DFT results

GGA-PBEsol predicts that Ga substituting for Si (site 3 of 4) in Ti8Si7Ge (C2/m) (1 in 14) has a lattice constant a of 8.295 Å, a lattice constant b of 7.270 Å, a lattice constant c of 8.670 Å, a mean distance from the doped site to its 12 nearest neighbours of 2.744 Å and a change in volume per atom of 0.470 %.
HSE06@PBE predicts that the (001) scheelite CaWO4 surface (8.6 Å film) has an electron affinity of 3.05 eV.
r²SCAN predicts that the (001) rutile-type RuO2 surface (4.6 Å film) has a work function of 4.47 eV. Experiment gives RuO2 (tetragonal, P42/mnm) a work function of 5.2 eV.
LDA predicts that the (001) C11b NbSi2 surface (4.1 Å film) has a density of states within about 0.2 eV of the Fermi level of 0.776 states/eV per atom.
GGA-PBE gives the (100) MgHg2Te3 surface (No. 119) (9.2 Å film) an electron affinity of 4.17 eV.
vdW-DF2 gives a two-dimensional crystal of InGa2AlS6 (No. 8) (1 layer) (remark: doubtful) an ionization potential of 6.28 eV.
GGA-PBE gives Mg4ZnO5 (C2/m) a calculated band gap of 3.57 eV.
GGA-PBE predicts that Fe4Co3Pt (No. 123) has a lattice constant a of 5.827 Å, a lattice constant c of 2.881 Å, a density of 10.11 g/cm³, a mean distance to the nearest neighbour of 2.471 Å and a mean distance from Co to its 8 nearest neighbours of 2.486 Å.
GGA-PBE predicts that HfGeSi4N8 (No. 6) (remark: doubtful: it includes the strain energy of another functional's geometry) has an energy of mixing from GeSi2N4 and HfSi2N4 in the Pm structure of 16.02 meV/atom.
PET-MAD-S 1.6 (machine-learned potential) gives Rb2SnF6 (P-3m1) a volume of 16.8 Å³ per atom.
MACE-MPA-0 (machine-learned potential) predicts that LiCo2 (No. 194) has a bulk modulus of 97 GPa.
GGA-PBEsol predicts that CsYCdN2 (No. 115) has a volume of 24.0 Å³ per atom.